CH₃I(ads) → CH₃(ads) + I(ads) on the Pt(111) surface by rev-vdW-DF2 (remark: this method missed its lab check) → ETS − EIS, with the adsorbed reactant as initial state 0.61 eV, energy of the activated complex relative to the reactant in the gas phase -0.45 eV
alpha-aluminum(III) oxide [R-3c], N-on-O substitution complexed with a Mg-on-Al substitution, charge +2, C1 symmetry, atom: the defect's N, with 2 O, 2 Al and 1 Mg as neighbours by r2SCAN → on-site IFC along the stiffest principal axis (rest of the lattice fixed) 29.7 eV/Å², on-site force constant along the intermediate principal axis (all other atoms fixed) 21.9 eV/Å², on-site IFC (softest axis, other atoms fixed) 16.2 eV/Å²
GaN(11-20) surface without adsorbates, neutral Sc atom on Ga's site, cell cross-section 1.14 nm² parallel to the surface by RPBE//r2SCAN+rVV10 (remark: r2SCAN+rVV10 missed its lab check) → E_seg from atomic layer 5 to the outermost atomic layer (negative if favourable) -0.63 eV, segregation energy, atomic layer 5 → atomic layer 2 (negative values favor segregation) -0.07 eV, segregation energy from the fifth to the third atomic layer (negative if favorable) -0.03 eV, segregation energy from the fifth atomic layer to the fourth atomic layer (negative if favourable) 0.02 eV
added hydrogen atom in amorphous Cu₆₀Zr₄₀, single structural model, most stable position, neighboring zirconium atoms at 2.05, 2.06, 2.13 and 2.15 Å, no zero-point correction by PBEsol on rescaled r2SCAN geometries (remark: the same calculation in r2SCAN missed its lab check on diffusion barriers; a learned potential made the glass) → solution energy per atom at the energetically most favourable site, relative to H₂(g) -0.98 eV
HfZrO₄ (hafnium zirconate) [Pc], H interstitial complexed with a F-on-O substitution, O position, neighbour shell 1 Hf + 2 Zr averaging 2.11 Å, spin moment 0 μB at q = +2, 1 μB at q = +1 by HISS + one-dimensional multiphonon theory with HSE06 coupling (remark: one charge is never the lowest (negative U); the pair isn't bound at some charges; from an extrapolated curve; near or past the s-wave limit, so it only shows fast capture; such values missed their lab check badly, and real capture can be far faster) → direct MPE electron capture cross section at room temperature (initial charge +2) 4.5e-13 cm²
freestanding ZrO₂ membrane with (100) faces and 6 cation layers, derived from the antipolar orthorhombic Pbca polymorph, hkl in the 10.1 × 5.3 × 5.1 Å cell setting, 2 NH₃/27 Å² adsorbed on each face by LDA on r2SCAN+rVV10 geometries (remark: not checked against measurements; the bare film is only metastable) → E_ads per NH₃ on the clean slab (negative if exothermic) -1.589 eV
the reaction CH3OH* → CH2OH* + H* on Mo(110) precovered with 12.5 CO per nm², 1.12 nm² cell by rev-vdW-DF2 → C-H bond length in the transition state (breaking bond) 1.57 Å, modulus of the imaginary harmonic frequency of the transition structure on a rigid slab 756 cm^-1, Q_ads^TS (Bader, net) -0.27 e, ZPE correction to the forward barrier -0.16 eV
VSi₂ (vanadium disilicide) [P6₂22], freestanding 2.32-nm-thick (0001)-oriented thin film, 11-layer slab by r2SCAN (remark: not checked against measurements; magnetic here, unlike the bulk, perhaps spuriously) → energy per atom relative to the bulk crystal at 0 K 0.140 eV atom⁻¹, (E − E_bulk)/A at 0 K (A the nominal surface area) 2.08 J/m²
amorphous gallium-zinc oxide (5:1 Ga:Zn), Ga atom (bonded to 6 O; 3.61 Å from the defect) at an O vacancy with one H 4.0 Å away (charge +1; as H on metal; the missing O was bonded to 3 Ga; the metals nearest to the vacant site are Ga at 1.7 Å, Ga at 2.1 Å, Ga at 2.4 Å, Ga at 3.0 Å and Ga at 3.4 Å) by LAK on r2SCAN geometries (remark: such values missed their lab check; a learned potential made the glass; includes a lasting rearrangement of the glass) → ⁷¹Ga C_Q 19.3 MHz
α-cristobalite SiO₂(101) surface with 4.9 single silanol groups per nm², band of the antisymmetric Si-O stretch of O bonded to two Si (mixed with the rock of CH3 bonded to N; one mode per cell) at the reacting site after the step O-SiMe3* + SiH(NMe2)3 → O-SiH(NMe2)2* + SiMe3(NMe2) (earlier: SiMe3(NMe2) binds at O-H and loses NMe2 as HNMe2), cell covering 1.6 square nanometres by r2SCAN+rVV10 (remark: such values missed their lab check in r2SCAN+rVV10; the product may have lower forms) → wave number (harmonic) 1109 cm^-1
a-InGaZnO (In:Ga:Zn = 3:1:2), O atom (bonded to 2 In, 1 Ga and 1 Zn; 3.67 Å from the defect) at an O vacancy (charge 0; the missing O was bonded to 2 In, 1 Ga and 1 Zn; nearest metals In at 1.7 Å, Ga at 1.8 Å, In at 2.7 Å, Zn at 2.7 Å and Ga at 3.6 Å) by LAK on r2SCAN geometries (remark: such values missed their lab check; a learned potential made the glass) → electric quadrupole coupling constant C_Q of the O-17 nucleus 3.94 MHz
the reaction SiH4* → SiH3* + H* on Co/Si-terminated CoSi(100) precovered with 2.6 acac per nm², 1.56 nm² cell, acac: acetylacetonate by RPBE//rev-vdW-DF2 (remark: the barrier may be too high, as the path starts above the reactants' lowest state; any barrier to entering the layer is left out) → energy of the activated complex relative to the reactant in the gas phase 0.29 eV
zinc-blende gallium monoarsenide [F-43m], H interstitial complexed with a vacant As site, total magnetic moment 1 μB for q = +1 and 0 μB for q = 0 by HSE06 (remark: one charge is never the lowest (negative U)) → configuration-coordinate difference ΔQ between the q = +1 and q = 0 equilibrium geometries 10.32 amu^½ Å, largest single-atom relaxation between charge states +1 and 0 0.90 Å
a-InGaZnO (In:Ga:Zn = 5:1:6), In atom (neighbours O at 2.12, 2.17, 2.20, 2.21 and 2.27 Å; H at 1.87 Å; nearest metal Zn at 2.92 Å; 1.87 Å from the defect) at interstitial H (charge -1; as H on metal; nearest metals In at 1.9 Å, In at 2.1 Å, Zn at 2.7 Å, Zn at 2.9 Å and In at 3.1 Å) by r2SCAN (remark: not checked against measurements; a learned potential made the glass; usually not the lowest form at this charge; without the cell's charged background, about 0.2 eV higher per unit of positive charge; with the core hole its sign may differ) → initial-state In 1s core-level shift (CLS) from the mean In binding energy in the defect-free film -0.06 eV, initial-state contribution to the In 1s binding energy shift, referenced to the same atom with no defect present 0.01 eV
bare β-Si₃N₄ (10-10) surface, C atom (in C6H17HfN3; bonded to 3 H and N; 3.3 Å above the adsorbate-free surface's top heavy atom; one of 2 alike) of reacted Hf(NMe2)4 (split into C6H17HfN3 (on N and Si), H (on N) and C2H6N (on Si)), areal coverage of 0.76 per square nanometer by r2SCAN ΔSCF on r2SCAN+rVV10 geometries (remark: its lab check passed, but had no case like this; other products may be lower) → C 1s binding energy (referenced to the vacuum level of the adsorbate-free surface, calibrated to one measured line) 291.56 eV
SiO₂ layer on the (111) surface of silicon, O atom (bonded to 2 Si at 1.62 to 1.64 Å with an angle of 154°; 1.9 Å from the defect's centre; 1.0 Å into the amorphous SiO2 from the interface) at a Si vacancy (charge 0; 0.9 Å into the Si from the interface) in a stack by HSE06 ΔSCF (remark: atoms' shifts narrowly missed their lab check; one small model of the interface) → defect-induced shift in the O 1s binding energy of the same atom 0.14 eV
rutile germanium(IV) oxide, Cu-on-Ge substitution, total magnetic moment 2 μB for q = -1 and 1 μB for q = -2 by r2SCAN → configuration-coordinate difference ΔQ between the q = -1 and q = -2 equilibrium geometries 1.02 amu^½ Å, largest single-atom relaxation between charge states -1 and -2 0.08 Å
one Al adatom on Al(111) with substitutional Ga at x = 0.25 in the first atomic layer by transition-state theory on r2SCAN+rVV10 (remark: not checked against measurements; the added element's arrangement is assumed; the prefactor is assumed, and may be tenfold off) → adatom-surface atom exchange rate per path at 25 °C 43000 s⁻¹, adatom-surface atom exchange rate per path at 100 °C 1.6e+06 s⁻¹, adatom-surface atom exchange rate per path at 250 °C 1e+08 s⁻¹, adatom-surface atom exchange rate per path at 400 °C 1e+09 s⁻¹
gas-phase proton-transfer reaction RuO(NH₂)₂F₂ + NH₃ → RuO(NH₂)₃F + HF by ωB97M-V//ωB97X-D3(BJ) (ωB97X-V for some structures) (remark: this method missed its lab check on activation energies) → H(TS) − H(separated reactants) at 298 K on the singlet (S = 0) surface 27.5 kJ/mol
dissociation of adsorbed HCOOH into adsorbed HCOO and H on Ir(211) at an EtCp precoverage of 1.6 nm⁻², 1.82 nm² of surface per periodic cell by rev-vdW-DF2 (remark: not checked against measurements) → ΔE_rxn (species adsorbed separately) -1.21 eV
HCOOH* dissociating to CHOH* + O* on Ru(0001) at 1.3 chd/nm², 1.59 nm² cell, chd: 1,3-cyclohexadiene by RPBE//rev-vdW-DF2 (remark: an adsorbed state may be short-lived; the search may have missed a lower arrangement of the layer) → reverse barrier referenced to the products adsorbed separately 1.15 eV
magnesium interstitial in amorphous SrTiO₃, EF = E_CBM − Eg/2 by r2SCAN (remark: not checked against measurements; a learned potential made the glass) → stable charge state q 2 e
amorphous HfO₂ loaded with 0.8 nm⁻² HCl, starting from the bare surface, recoil ejection of Cl from the surface, outermost Cl coordinated to 1 Hf of the surface, one run after a 6.135 eV kick straight out along the normal, lateral cell area 1.19 nm², 0 K by r2SCAN molecular dynamics (remark: a learned potential made the glass) → potential energy change ΔV at 10.3 fs along the trajectory 0.90 eV, potential energy change ΔV at 19.3 fs along the trajectory 1.82 eV, potential energy change ΔV at 29.8 fs along the trajectory 2.62 eV, potential energy change ΔV at 41.8 fs along the trajectory 3.24 eV, potential energy change ΔV at 55.3 fs along the trajectory 3.70 eV, potential energy change ΔV at 70.3 fs along the trajectory 4.01 eV
AlInP₂ [P-4m2], N interstitial, under the most favourable growth conditions for the dopant, Δμ_N = -1.76 eV relative to the elemental phase by r2SCAN with HSE06 band edges (remark: a lower state may be missing; not checked against measurements) → formation energy at the VBM for charge state +2 3.48 eV, formation energy at the VBM for charge state +1 3.10 eV, formation energy at the VBM for charge state 0 3.52 eV, formation energy at the VBM for charge state -1 4.58 eV, formation energy at the VBM for charge state -3 9.76 eV, energy of defect formation with the Fermi level at the gap centre 3.45 eV
amorphous indium-zinc oxide (1:5 In:Zn), In atom (bonded to 5 O; 3.45 Å from the defect) at an O vacancy (charge +2; the missing O was bonded to 1 In and 3 Zn; nearest metals Zn at 2.2 Å, In at 2.3 Å, Zn at 2.3 Å, Zn at 2.5 Å and Zn at 3.3 Å) by HSE06 on r2SCAN geometries (remark: such values missed their lab check, which had only other elements; a learned potential made the glass) → nuclear quadrupole interaction constant C_Q(¹¹⁵In) 196 MHz
interstitial O near the amorphous Al₂O₃/β-Ga₂O₃(-201) interface, 0.7 Å into the β-Ga2O3 from interface 1, bonded to 1 Al + 1 Ga + 1 O at charge +1, bonded to 3 Al at charge -2, Fermi level at the VBM of β-Ga2O3, against O2 molecules by HSE06 (remark: one site in one model; not checked against measurements) → formation energy for a defect charge of +1 0.62 eV, formation energy for a defect charge of 0 1.90 eV
adsorbate-free Ti (0001) facet, C atom (in C2H3O; bonded to O and C, and to 3 Ti of the surface) of reacted acetic acid (split into C2H3O (on Ti) and OH (on Ti)), areal coverage of 0.84 per square nanometer by r2SCAN+rVV10 (remark: other products may be lower) → bond distance R(C–O) 1.41 Å, C-C bond distance 1.51 Å, minimum adsorbate–substrate bond length d(C–Ti) 2.15 Å, maximum bond length r_max(C–Ti_surf) 2.22 Å, height z (z = 0 at the top heavy atom of the adsorbate-free surface) 1.4 Å
bilayer of a-HfO₂ on top of a-In₃GaZn₂O₈, Ga atom (bonded to 1 H at 1.69 Å and 3 O at 1.79 to 1.85 Å; bonded to the added H; 1.0 Å into the amorphous In3GaZn2O8 from the interface) at an O vacancy with added 2 H (charge +2; 0.4 Å into the amorphous In3GaZn2O8 from the interface) in a stack by r2SCAN ΔSCF on HSE06 geometries (remark: atoms' shifts narrowly missed their lab check; one small model of the interface) → Ga 2p binding energy shift relative to the average inside the defect-free amorphous In₃GaZn₂O₈ 0.93 eV
InGaZnO₄ (amorphous, surface OH: 6.9 nm⁻²), band of the bend of OH bonded to two Zn (the lower in wavenumber of 2 such; one mode per cell) at the reacting site after the step O-H* + SiH3(NiPr2) → O-SiH3* + HNiPr2, cell covering 1.2 square nanometres by PBEsol (remark: not checked against measurements; one small patch, and a learned potential made the glass; the product may have lower forms; less sure, as it couples to atoms that were held) → infrared band strength per cell for out-of-plane polarisation 3.7 km/mol
hydrogen interstitial (H_i) in amorphous In-W oxide with In:W = 14:1, in charge state +1, bonded as H–O(In)3 with O–In distances 2.15, 2.24, 2.31 Å, next O 1.49 Å from H by r2SCAN (remark: a learned potential made the glass; this method's wavenumbers just missed their lab check) → ν_O-H (harmonic) 2592 cm^-1, O–H bond length 1.020 Å, net charge on H by Bader partitioning 0.61 e
diffusion of the Ge interstitial or interstitialcy along the Σ5 (001) twist grain boundary in diamond-cubic Si, charge state q = 0 by r2SCAN (remark: not checked against measurements) → defect formation energy difference ΔEf (segregated minus in bulk Si, negative if bound) -1.75 eV
GeH₄ + Al(C₂H₅)₃ → GeH₃CH₂CH₃ + AlH(C₂H₅)₂ (gas-phase ligand exchange) by transition-state theory with Eckart tunneling on PW6B95-D3(BJ)//ωB97X-D3(BJ) (remark: not checked against measurements) → log10 of the bimolecular rate constant in cm³/(molecule·s) at 100 °C (high-pressure limit) -28.0, log10 of the bimolecular rate constant in cm³/(molecule·s) at 200 °C (high-pressure limit) -25.1, log10 of the bimolecular rate constant in cm³/(molecule·s) at 300 °C (high-pressure limit) -23.1, log10 of the bimolecular rate constant in cm³/(molecule·s) at 400 °C (high-pressure limit) -21.7